Simulation summary

With r2SCAN-D4//ωB97X-D3(BJ), we obtain for the gas-phase dissociation Co(CO)(NO)(NMe3) → Co(CO)(NO) + NMe3 (remark: not checked against measurements) a BDE at 0 K of 1.47 eV.

Calculations on titanium diffusion via vacancies in hexagonal tungsten carbide (space group P-6m2) (on W's site, paired with a vacancy of W) with optB86b-vdW on r2SCAN geometries (remark: the same calculation in r2SCAN missed its lab check; may not be converged with the cell's size) yield an activation energy of diffusion at a fixed vacancy concentration of 3.42 eV.

With RPBE on r2SCAN+rVV10 geometries, we obtain for a shorted capacitor of wurtzite Al0.67Sc0.33N (0001) between Ti-ended TiN(111) electrodes (8 cation planes thick, ordered alloy with zigzag chains of the rarer cation, rock-salt TiN strained to fit the film, single domain, with Mg in place of all the outermost cations at its top interface) (remark: not checked against measurements; the electrode is strained by up to 5.6%; an interface reacted; such voltages were far off in lab checks, mostly with the wrong sign) a built-in voltage V$_{bi}$ (top minus bottom electron barrier, D = 0) of 0.24 V.

With BEEF-vdW on rev-vdW-DF2 geometries, we obtain for an ordered monolayer of the phosphonic acid C6H2F5O3P (R-PO(OH)2 → RPO3H* + ½ H2, R = pentafluorophenyl) on clean W(110) (4.04 molecules per nm², 2 per cell) (remark: this kind of calculation missed its lab check; such changes were mostly too negative) a work function shift ΔΦ on coating of -0.98 eV.